Crystal & System & Method & Remark & Segregation energy from an interstitial site in bulk RuAl (negative if bound) (most stable site) [eV] \\
\hline
interstitial B at the metastable form of the coincidence interface of RuAl(110) with O-terminated α-quartz SiO2(0001) & one solute atom per 1.26 nm², matched at 10:6 surface cells, rotated by 0°, SiO2 strained by 1.1% and -1% & r²SCAN & not checked against measurements; an idealized interface, with no sites tried inside the SiO2; the partner has distorted; the clean interface may be only metastable; it's nearly two separate defects in one place; may depend strongly on the coverage; may not be fully relaxed; the host has moments that may be an artifact; the interface was relaxed in a higher electronic state & -2.14 \\